- La4GaSn3 [Pmm2]: DFT-LDA density of states within about 0.4 eV of the Fermi level 0.824 states/eV per atom
- Cd3S2Te(11-20) surface [P3m1], 10.7 Å thick film: HSE06 hybrid DFT calculated smallest direct gap 1.941 eV
- CaTiN2 [Pmmn], (100) surface, 3.6 Å film: DFT-LDA electron affinity 1.92 eV
- RuRhCoAl3 [P3m1], iron replacing aluminum (next to 6 Al, 3 Co, 2 Rh and 3 Ru), 1 out of 18: r2SCAN meta-GGA (remark: doubtful) substitution energy 1.39 eV
- Rh3Cu [C2/m], neutral oxygen at an interstitial site, 32-atom cell, Cu-rich growth conditions: DFT-LDA (remark: doubtful: it includes the strain energy of another functional's geometry) defect formation energy -0.25 eV
- Mg3Y2Si3N8 [Pm], Sn substituting for Si (site 2 of 2), 1 in 6: MACE-MPA-0 (machine-learned potential) substitution energy 3.40 eV
- Ca2PdIn [P4/mmm], lead replacing indium, 1 out of 8: vdW-DF-cx (remark: doubtful: it includes the strain energy of another functional's geometry) substitution energy -0.16 eV
- Cd2Si2SbPAs2 [C2]: HSE06 hybrid DFT bulk modulus 67 GPa